Calculated properties

We ran r2SCAN + SOC on BaIrIn4 [Pmma] (r2SCAN structure, axes b < c < a) and found that its a-axis ρ₀λ figure of merit in the constant-mean-free-path approximation is 37.1 ×10⁻¹⁶ Ω m², its b-axis ρ₀λ figure of merit in the constant-mean-free-path approximation is 21.1 ×10⁻¹⁶ Ω m², its ρ₀λ product along c (constant mean free path approximation) is 40.6 ×10⁻¹⁶ Ω m² and its ρλ product (constant mean free path, from the direction-averaged conductivity) is 30.3 ×10⁻¹⁶ Ω m².
We ran r²SCAN on β-MgPd3 (DFT-r2SCAN optimised crystal structure) and found that its ρ₀λ product (constant mean free path approximation) is 8.24 ×10⁻¹⁶ Ω m².
When CaF2-type CoSi2 (DFT-r2SCAN optimised crystal structure) is calculated with PBEsol, the ρ₀λ product (constant mean free path approximation) is 9.23 ×10⁻¹⁶ Ω m².
When B20 RhSn (DFT-r2SCAN optimised crystal structure) is calculated with r2SCAN + SOC, the ρ₀λ product (constant mean free path approximation) is 48.7 ×10⁻¹⁶ Ω m².
We ran LAK on Li2AgAl [F-43m] (r2SCAN structure) and found that its ρ₀λ product (constant mean free path approximation) is 8.85 ×10⁻¹⁶ Ω m².
We ran r2SCAN + SOC on AuCu3-type LuPt3 (DFT-r2SCAN optimised crystal structure) and found that its ρ₀λ product (constant mean free path approximation) is 11.2 ×10⁻¹⁶ Ω m².
We ran r²SCAN on SrPtSn [Pnma] (r2SCAN structure, axes b < a < c) and found that its a-axis ρ₀λ figure of merit in the constant-mean-free-path approximation is 31.4 ×10⁻¹⁶ Ω m², its b-axis ρ₀λ figure of merit in the constant-mean-free-path approximation is 19.7 ×10⁻¹⁶ Ω m², its ρ₀λ product along c (constant mean free path approximation) is 22.2 ×10⁻¹⁶ Ω m² and its ρλ product (constant mean free path, from the direction-averaged conductivity) is 23.5 ×10⁻¹⁶ Ω m².
We ran r2SCAN + SOC on rock-salt HfN [Fm-3m] (remark: not checked against measurements) and found that its ρ₀λ product (constant mean free path approximation) is 6.75 ×10⁻¹⁶ Ω m².
We ran PBEsol on Mo5SiB2 [I4/mcm] (r2SCAN structure) and found that its a-axis ρ₀λ figure of merit in the constant-mean-free-path approximation is 11.0 ×10⁻¹⁶ Ω m², its ρ₀λ product along c (constant mean free path approximation) is 8.70 ×10⁻¹⁶ Ω m² and its ρλ product (constant mean free path, from the direction-averaged conductivity) is 10.1 ×10⁻¹⁶ Ω m².
When GeLi [I41/amd] (DFT-r2SCAN optimised crystal structure) is calculated with HSE06, the a-axis ρ₀λ figure of merit in the constant-mean-free-path approximation is 17.4 ×10⁻¹⁶ Ω m², the ρ₀λ product along c (constant mean free path approximation) is 22.7 ×10⁻¹⁶ Ω m² and the ρλ product (constant mean free path, from the direction-averaged conductivity) is 18.9 ×10⁻¹⁶ Ω m².
When LaRu2P2 [I4/mmm] (r2SCAN structure) is calculated with PBEsol, the a-axis ρ₀λ figure of merit in the constant-mean-free-path approximation is 18.2 ×10⁻¹⁶ Ω m², the ρ₀λ product along c (constant mean free path approximation) is 8.75 ×10⁻¹⁶ Ω m² and the ρλ product (constant mean free path, from the direction-averaged conductivity) is 13.4 ×10⁻¹⁶ Ω m².
We ran LAK on Ge3Lu5 [P63/mcm] (DFT-r2SCAN optimised crystal structure) and found that its a-axis ρ₀λ figure of merit in the constant-mean-free-path approximation is 42.4 ×10⁻¹⁶ Ω m², its ρ₀λ product along c (constant mean free path approximation) is 30.2 ×10⁻¹⁶ Ω m² and its ρλ product (constant mean free path, from the direction-averaged conductivity) is 37.4 ×10⁻¹⁶ Ω m².
When D022 Al3Ta [I4/mmm] (DFT-r2SCAN optimised crystal structure) is calculated with r²SCAN, the a-axis ρ₀λ figure of merit in the constant-mean-free-path approximation is 65.5 ×10⁻¹⁶ Ω m², the ρ₀λ product along c (constant mean free path approximation) is 48.5 ×10⁻¹⁶ Ω m² and the ρλ product (constant mean free path, from the direction-averaged conductivity) is 58.7 ×10⁻¹⁶ Ω m².
When Ni4SiY [Cmmm] (with lattice parameters ordered a < b) is calculated with PBEsol (remark: not checked against measurements), the a-axis ρ₀λ figure of merit in the constant-mean-free-path approximation is 14.3 ×10⁻¹⁶ Ω m², the b-axis ρ₀λ figure of merit in the constant-mean-free-path approximation is 9.31 ×10⁻¹⁶ Ω m², the ρ₀λ product along c (constant mean free path approximation) is 10.1 ×10⁻¹⁶ Ω m² and the (ρ₀λ)_avg, average over transport directions, constant mean free path is 10.8 ×10⁻¹⁶ Ω m².
When YRu2Si2 [I4/mmm] (r2SCAN structure) is calculated with HSE06, the a-axis ρ₀λ figure of merit in the constant-mean-free-path approximation is 17.1 ×10⁻¹⁶ Ω m², the ρ₀λ product along c (constant mean free path approximation) is 10.2 ×10⁻¹⁶ Ω m² and the ρλ product (constant mean free path, from the direction-averaged conductivity) is 14.0 ×10⁻¹⁶ Ω m².
We ran HSE06 on InRuSc2 [P4/mmm] (remark: not checked against measurements) and found that its a-axis ρ₀λ figure of merit in the constant-mean-free-path approximation is 25.6 ×10⁻¹⁶ Ω m², its ρ₀λ product along c (constant mean free path approximation) is 13.0 ×10⁻¹⁶ Ω m² and its (ρ₀λ)_avg, average over transport directions, constant mean free path is 19.4 ×10⁻¹⁶ Ω m².
We ran PBEsol on AuSnY [P63mc] (DFT-r2SCAN optimised crystal structure) and found that its a-axis ρ₀λ figure of merit in the constant-mean-free-path approximation is 74.7 ×10⁻¹⁶ Ω m², its ρ₀λ product along c (constant mean free path approximation) is 137 ×10⁻¹⁶ Ω m² and its ρλ product (constant mean free path, from the direction-averaged conductivity) is 88.1 ×10⁻¹⁶ Ω m².
We ran r2SCAN + SOC on L12 TiIr3 [Pm-3m] (r2SCAN structure) and found that its ρ₀λ product (constant mean free path approximation) is 8.64 ×10⁻¹⁶ Ω m².
We ran PBEsol on AgIn2Na3 [Fd-3m] (DFT-r2SCAN optimised crystal structure) and found that its ρ₀λ product (constant mean free path approximation) is 33.9 ×10⁻¹⁶ Ω m².
We ran HSE06 on Hf2Pd [I4/mmm] (r2SCAN structure) and found that its a-axis ρ₀λ figure of merit in the constant-mean-free-path approximation is 11.7 ×10⁻¹⁶ Ω m², its ρ₀λ product along c (constant mean free path approximation) is 12.7 ×10⁻¹⁶ Ω m² and its ρλ product (constant mean free path, from the direction-averaged conductivity) is 12.0 ×10⁻¹⁶ Ω m².
When B2LaRu3 [P6/mmm] (DFT-r2SCAN optimised crystal structure) is calculated with HSE06, the a-axis ρ₀λ figure of merit in the constant-mean-free-path approximation is 12.2 ×10⁻¹⁶ Ω m², the ρ₀λ product along c (constant mean free path approximation) is 8.33 ×10⁻¹⁶ Ω m² and the ρλ product (constant mean free path, from the direction-averaged conductivity) is 10.6 ×10⁻¹⁶ Ω m².
We ran r2SCAN + SOC on LiPd2Sn [Fm-3m] (remark: not checked against measurements; the phonons aren't converged; the lattice has imaginary phonons at 295 K in one or more functionals) and found that its ρ₀λ product (constant mean free path approximation) is 8.30 ×10⁻¹⁶ Ω m².
We ran r2SCAN + SOC on CaCd2 [Imma] (r²SCAN geometry, a < b < c setting) and found that its a-axis ρ₀λ figure of merit in the constant-mean-free-path approximation is 16.1 ×10⁻¹⁶ Ω m², its b-axis ρ₀λ figure of merit in the constant-mean-free-path approximation is 15.2 ×10⁻¹⁶ Ω m², its ρ₀λ product along c (constant mean free path approximation) is 14.9 ×10⁻¹⁶ Ω m² and its ρλ product (constant mean free path, from the direction-averaged conductivity) is 15.4 ×10⁻¹⁶ Ω m².
When BeTa2 [I4/mcm] is calculated with LAK (remark: not checked against measurements), the a-axis ρ₀λ figure of merit in the constant-mean-free-path approximation is 15.1 ×10⁻¹⁶ Ω m², the ρ₀λ product along c (constant mean free path approximation) is 10.3 ×10⁻¹⁶ Ω m² and the (ρ₀λ)_avg, average over transport directions, constant mean free path is 13.1 ×10⁻¹⁶ Ω m².